Calculated properties

polar o-Hf0.5Zr0.5O2 co-doped on the cation sublattice with Ba (6.25%) and W (6.25%), fully relaxed (zero stress), one Hf14Zr14Ba2W2O64 SQS realization, single ferroelectric domain, Voigt axes 1 ∥ long lattice vector and 3 ∥ P counted from fluorite; PBEsol (remark: not checked against measurements); elastic constant C11 274 GPa; elastic constant C22 335 GPa; elastic constant C33 328 GPa; elastic constant C23 124 GPa; elastic constant C13 93 GPa; elastic constant C12 116 GPa
Zr-substituted wurtzite ZnO (cation-site fraction 4.17%) with compensating cation vacancies (cation-site fraction 4.17%), σ = 0, monodomain, single SQS configuration, Zn44Zr2O48; r²SCAN (remark: not checked against measurements); elastic constant C11 184 GPa; elastic constant C12 112 GPa; elastic constant C13 98 GPa; elastic constant C33 162 GPa; elastic constant C44 35 GPa
Sc-substituted wurtzite Zn0.67Mg0.33O (cation-site fraction 8.33%) with compensating cation vacancies (cation-site fraction 4.17%), σ = 0, monodomain, single SQS configuration, Zn26Mg16Sc4O48; PBEsol (remark: not checked against measurements); elastic constant C11 180 GPa; elastic constant C12 109 GPa; elastic constant C13 96 GPa; elastic constant C33 115 GPa; elastic constant C44 40 GPa
polar o-Hf0.5Zr0.5O2 co-doped on the cation sublattice with Al (3.12%) and P (3.12%), fully relaxed (zero stress), one Hf15Zr15AlPO64 SQS realization, single ferroelectric domain, Voigt axes 1 ∥ long lattice vector and 3 ∥ P counted from fluorite; PBEsol (remark: not checked against measurements); elastic constant C11 313 GPa; elastic constant C22 359 GPa; elastic constant C33 369 GPa; elastic constant C23 125 GPa; elastic constant C13 106 GPa; elastic constant C12 122 GPa
Mg and W co-doped wurtzite GaN (12.5% and 4.17% of cation sites, respectively), σ = 0, monodomain, single SQS configuration, Ga40Mg6W2N48; LDA (remark: not checked against measurements); elastic constant C11 321 GPa; elastic constant C12 131 GPa; elastic constant C13 101 GPa; elastic constant C33 327 GPa; elastic constant C44 84 GPa
polar Pca2₁ phase of Hf0.25Zr0.75O2 with 6.25 cat.% Al and compensating vacancies on 1.56% of O sites, fully relaxed (zero stress), one Zr23Hf7Al2O63 SQS realization, single ferroelectric domain, Voigt axes 1 ∥ long lattice vector and 3 ∥ P counted from fluorite; r2SCAN+rVV10 (remark: not checked against measurements); elastic constant C11 323 GPa; elastic constant C22 388 GPa; elastic constant C33 396 GPa; elastic constant C23 132 GPa; elastic constant C13 99 GPa; elastic constant C12 127 GPa